DFT results

[PBEsol+SOC] MoAlGe (#107): D(E) averaged from about 0.2 eV below to about 0.2 eV above EF = 0.647 states/eV per atom, ⟨vF⟩ = 2.956 10⁵ m/s
[MACE-MPA-0 (machine-learned potential)] Mn3FeNi12 (#229): Voigt–Reuss–Hill shear modulus = 99.63 GPa, Hill-averaged Young's modulus = 255.7 GPa, single-crystal elastic constant C11 = 287.4 GPa, single-crystal elastic constant C12 = 151.5 GPa, single-crystal elastic constant C44 = 128.8 GPa, Voigt-Reuss-Hill Poisson ratio ν_VRH = 0.283